Relaxed structures from a DFT study of Te on Si's site next to a vacancy of Si in Si (Fd-3m)

They can include metastable forms, forms that only their symmetry keeps from distorting, and reference structures, such as a clean host or a free molecule. Many lattices were held, and may come from another functional. Learned potentials proposed many of the starting structures, and made any amorphous part.

A supercell with the defect (214 Si and 1 Te atoms), relaxed in HSE06:
215
Lattice="16.3327 0 0 0 0 16.3327 0 -16.3327 0" pbc="T T T"
Si 0.675 -15.652 0.68
Si 6.131 -15.647 0.685
Si 11.565 -15.649 0.664
Si 3.408 -12.924 0.685
Si 8.872 -12.921 0.692
Si 14.296 -12.933 0.675
Si 0.686 -10.213 0.673
Si 6.134 -10.183 0.692
Si 11.576 -10.209 0.682
Si 3.406 -7.49 0.664
Si 8.846 -7.479 0.683
Si 14.292 -7.494 0.681
Si 0.674 -4.79 0.684
Si 6.122 -4.759 0.676
Si 11.561 -4.764 0.681
Si 3.403 -2.047 0.68
Si 8.842 -2.037 0.674
Si 14.265 -2.048 0.684
Si 4.774 -14.281 2.042
Si 10.228 -14.289 2.049
Si 15.655 -14.291 2.044
Si 2.05 -11.561 2.043
Si 7.498 -11.557 2.039
Si 12.939 -11.573 2.043
Si 15.656 -8.857 2.041
Si 4.766 -8.827 2.049
Si 10.21 -8.846 2.041
Si 2.037 -6.152 2.039
Si 7.482 -6.117 2.044
Si 12.925 -6.13 2.038
Si 4.764 -3.4 2.044
Si 10.198 -3.399 2.041
Si 15.632 -3.423 2.027
Si 2.042 -0.681 2.031
Si 7.494 -0.673 2.043
Si 12.903 -0.685 2.04
Si 3.403 -15.652 3.388
Si 8.851 -15.64 3.404
Si 14.272 -15.649 3.388
Si 0.687 -12.925 3.4
Si 6.139 -12.916 3.397
Si 11.586 -12.93 3.417
Si 3.415 -10.203 3.403
Si 8.854 -10.201 3.41
Si 14.299 -10.215 3.407
Si 0.684 -7.51 3.414
Si 6.126 -7.469 3.417
Si 11.568 -7.487 3.405
Si 3.406 -4.783 3.388
Si 8.84 -4.757 3.407
Si 14.281 -4.774 3.407
Si 0.668 -2.054 3.365
Si 6.13 -2.035 3.401
Si 11.545 -2.038 3.414
Si 2.002 -3.438 4.72
Si 15.618 -0.72 4.72
Si 2.09 -14.255 4.755
Si 7.484 -14.285 4.76
Si 12.943 -14.295 4.786
Si 4.771 -11.569 4.757
Si 10.216 -11.569 4.771
Si 15.666 -11.573 4.773
Si 2.049 -8.867 4.781
Si 12.932 -8.853 4.764
Si 7.487 -8.839 4.771
Si 4.76 -6.112 4.786
Si 10.202 -6.123 4.764
Si 15.644 -6.146 4.761
Si 7.482 -3.389 4.773
Si 12.909 -3.411 4.762
Si 10.188 -0.673 4.782
Si 4.8 -0.632 4.756
Si 0.593 -15.589 5.996
Si 3.466 -2.13 5.995
Si 11.562 -15.649 6.136
Si 8.844 -12.923 6.123
Si 14.318 -12.935 6.145
Si 6.132 -10.211 6.123
Si 11.579 -10.21 6.133
Si 3.407 -7.494 6.136
Si 8.846 -7.477 6.133
Si 14.291 -7.505 6.135
Si 0.674 -4.79 6.122
Si 11.55 -4.763 6.135
Si 6.12 -4.737 6.145
Si 14.266 -2.048 6.122
Si 6.083 -15.555 6.157
Si 3.499 -12.968 6.154
Si 0.705 -10.245 6.153
Si 8.809 -2.017 6.153
Si 10.197 -14.286 7.493
Si 15.693 -14.299 7.52
Si 2.096 -11.63 7.486
Si 7.484 -11.572 7.492
Si 12.945 -11.577 7.495
Si 4.769 -8.858 7.492
Si 15.666 -8.871 7.491
Si 10.209 -8.846 7.489
Si 2.041 -6.133 7.493
Si 7.478 -6.111 7.495
Si 12.915 -6.139 7.484
Si 4.755 -3.363 7.52
Si 10.184 -3.388 7.491
Si 15.608 -3.448 7.458
Si 12.922 -0.681 7.493
Si 7.424 -0.626 7.487
Si 4.633 -14.416 7.628
Te 2.158 -0.565 7.593
Si 6.093 -12.961 8.78
Si 11.572 -12.933 8.85
Si 8.848 -10.207 8.842
Si 14.301 -15.665 8.85
Si 8.821 -15.636 8.854
Si 0.922 -13.141 8.877
Si 14.359 -10.276 8.858
Si 3.419 -10.234 8.854
Si 0.684 -7.499 8.853
Si 6.122 -7.484 8.85
Si 11.564 -7.492 8.854
Si 3.39 -4.755 8.85
Si 14.268 -4.787 8.854
Si 8.78 -4.696 8.858
Si 0.574 -2.149 8.903
Si 11.556 -2.038 8.853
Si 5.914 -1.802 8.879
Si 2.427 -14.636 10.235
Si 7.459 -14.259 10.199
Si 12.939 -14.295 10.207
Si 15.778 -11.694 10.186
Si 4.797 -11.595 10.199
Si 10.21 -11.565 10.207
Si 2.055 -8.864 10.203
Si 12.96 -8.878 10.201
Si 7.49 -8.845 10.207
Si 4.76 -6.116 10.207
Si 10.178 -6.096 10.202
Si 15.652 -6.134 10.208
Si 2.05 -3.401 10.24
Si 12.921 -3.403 10.208
Si 7.361 -3.278 10.187
Si 10.191 -0.668 10.203
Si 15.655 -0.672 10.239
Si 4.419 -0.302 10.241
Si 0.758 -15.676 11.574
Si 11.567 -15.652 11.564
Si 6.076 -15.594 11.573
Si 3.463 -12.979 11.571
Si 8.842 -12.924 11.564
Si 14.327 -12.95 11.558
Si 0.704 -10.244 11.556
Si 6.131 -10.212 11.564
Si 11.579 -10.213 11.566
Si 3.404 -7.489 11.564
Si 8.843 -7.476 11.566
Si 14.294 -7.5 11.567
Si 0.672 -4.771 11.578
Si 11.556 -4.761 11.568
Si 6.106 -4.729 11.558
Si 3.379 -1.969 11.577
Si 8.812 -2.019 11.557
Si 14.284 -2.05 11.578
Si 10.206 -14.285 12.922
Si 15.685 -14.309 12.913
Si 2.063 -11.607 12.909
Si 7.497 -11.559 12.936
Si 12.951 -11.578 12.914
Si 15.662 -8.873 12.913
Si 4.77 -8.849 12.922
Si 10.215 -8.841 12.924
Si 2.042 -6.132 12.929
Si 7.478 -6.105 12.915
Si 12.924 -6.132 12.923
Si 4.746 -3.373 12.915
Si 10.183 -3.394 12.914
Si 15.646 -3.41 12.942
Si 7.45 -0.66 12.91
Si 12.924 -0.68 12.929
Si 4.803 -14.253 13.007
Si 2.012 -0.711 13.001
Si 14.305 -15.66 14.278
Si 3.406 -15.649 14.306
Si 8.83 -15.641 14.275
Si 0.692 -12.941 14.284
Si 6.158 -12.897 14.343
Si 11.58 -12.932 14.279
Si 3.414 -10.225 14.275
Si 8.857 -10.198 14.291
Si 14.297 -10.216 14.286
Si 0.682 -7.503 14.28
Si 6.123 -7.475 14.279
Si 11.569 -7.486 14.293
Si 3.396 -4.751 14.279
Si 8.839 -4.758 14.286
Si 14.281 -4.774 14.29
Si 0.656 -2.066 14.339
Si 6.115 -2.031 14.285
Si 11.552 -2.041 14.28
Si 12.941 -14.294 15.639
Si 10.222 -11.566 15.646
Si 15.66 -11.577 15.644
Si 2.048 -8.862 15.636
Si 12.934 -8.852 15.649
Si 7.489 -8.833 15.646
Si 4.761 -6.114 15.64
Si 10.203 -6.121 15.649
Si 15.649 -6.142 15.643
Si 7.479 -3.395 15.645
Si 12.913 -3.407 15.643
Si 10.194 -0.675 15.637
Si 2.046 -14.29 15.662
Si 7.508 -14.282 15.674
Si 4.773 -11.547 15.674
Si 2.036 -3.422 15.67
Si 4.766 -0.677 15.662
Si 15.633 -0.686 15.67
